Calculated properties

PBEsol ΔSCF on r2SCAN geometries predicts that a substitutional C impurity at the S site in 2H-WS₂ (space group No. 194) (2H polytype, at the measured lattice, charge -2, atom: S with 3 W at 2.42 to 2.43 Å and 1 C at 2.80 Å, 2.8 Å from the defect) (remark: such values missed their lab check, which had only other elements) has an EB(S 2p) − EB(S 2p, perfect crystal) of -1.19 eV.